First-principles data

formula & symmetry & system & method & remark & γ$_{surf}$ [J m⁻²] \\
\hline
(100)-oriented KEuPdO$_3$ surface & No. 12 & 6.3 Å slab & PBEsol & - & 0.6 \\
(11$\bar{2}$0)-oriented Pt$_3$Ni surface & No. 166 & 4.1 Å slab & PBEsol & - & 2.4 \\
(100)-oriented NbW$_2$Mo$_8$ surface & No. 12 & 5.6 Å slab & PET-OMat-S (machine-learned potential) & - & 3.4 \\
(10$\bar{1}$0)-oriented ScHfP$_2$ surface & No. 166 & 5.3 Å slab & PET-MAD-S 1.6 (machine-learned potential) & - & 2.0 \\
carbon nitride imide (HC$_2$N$_3$) & - & (110) face, 3.9 Å slab & LDA & doubtful: it includes the strain energy of another functional's geometry & 0.7 \\
(11$\bar{2}$0)-oriented SrRhAs surface & No. 194 & 6.2 Å slab & TM & doubtful: it includes the strain energy of another functional's geometry & 1.2 \\
(110)-oriented Mg$_3$Y$_2$Sc surface & No. 123 & 5.2 Å slab & r²SCAN & - & 1.0 \\
(100)-oriented Mn$_3$Si surface & No. 59 & 4.1 Å slab & HISS & doubtful: it includes the strain energy of another functional's geometry & 1.0 \\
Ba3GeO & Pnma & (100) surface, 11.3 Å film & r²SCAN & - & 0.5 \\
(100)-oriented RbAgO$_2$ surface & No. 15 & 6.5 Å slab & PBEsol & - & 0.3 \\
(001)-oriented YScIr surface & No. 62 & 4.3 Å slab & vdW-DF3-opt2 & doubtful: it includes the strain energy of another functional's geometry & 1.0 \\
Tl3ClBr2 & Immm & (010) surface, 13.0 Å film & PBEsol & - & 0.1 \\
(100)-oriented BaFeSi$_3$ surface & No. 107 & 8.5 Å slab & MACE-MPA-0 (machine-learned potential) & - & 0.9 \\
(10$\bar{1}$0)-oriented CoNiAs surface & No. 189 & 10.4 Å slab & AM05 & doubtful: it includes the strain energy of another functional's geometry & 1.7 \\
(0001)-oriented alpha-Ga$_2$O$_3$ surface & - & 9.0 Å slab & MACE-MPA-0 (machine-learned potential) & - & 1.0 \\
(10$\bar{1}$0)-oriented UCuGa surface & No. 194 & 7.9 Å slab & LDA & - & 1.8 \\
(100)-oriented tetragonal Heusler FeRh$_2$Sn surface & - & 4.1 Å slab & r²SCAN & - & 1.8 \\
(11$\bar{2}$0)-oriented RbKCd$_2$As$_2$ surface & No. 164 & 6.8 Å slab & r²SCAN & - & 0.5 \\
(11$\bar{2}$0)-oriented W$_3$MoC$_4$ surface & No. 187 & 7.2 Å slab & r²SCAN & - & 3.9 \\
(11$\bar{2}$0)-oriented LaAuO surface & No. 166 & 10.1 Å slab & PBEsol & - & 0.7 \\
(010)-oriented Cu$_2$CdSiS$_3$Se surface & No. 8 & 15.5 Å slab & HISS & doubtful: it includes the strain energy of another functional's geometry & 0.5 \\
K2RbP(110) & Fm-3m, cubic & film 8.4 angstroms in thickness & PET-MAD-S 1.6 (machine-learned potential) & - & 0.3 \\
(100)-oriented Sc$_2$Cu$_2$Zn$_3$ surface & No. 12 & 8.3 Å slab & PET-OMat-S (machine-learned potential) & - & 1.2 \\
Cd5HgO6 & C2/m & (010) surface, 10.0 Å film & HSE06 & doubtful: it includes the strain energy of another functional's geometry & 1.4 \\